Calculated properties

Q: What does r2SCAN give for Mg₂YbSb₂ (P3̄m1) (+1.5% biaxial strain in the (0001) plane) (remark: 4f levels left out)?
A: The energy relative to the unstrained cell is 4.100 meV/atom and the mean in-plane stress, positive in tension is 1.532 GPa.

Task: estimate the PBE+D3(BJ) result for ZnCdS₂ (P3m1) (-1% biaxial strain in the (0001) plane).
Answer: calculated band gap 1.39 eV

Task: estimate the PET-OMat-S (machine-learned potential) result for PtNiFe₆ (P4/mmm) (remark: doubtful: it relaxed to a cell whose proportions differ from the given one's by over 8%).
Answer: energy of formation -0.02 eV per atom

Task: estimate the PBE+U result for MnSr₂OF₆ (Cc).
Answer: volume 13.6 Å³ per atom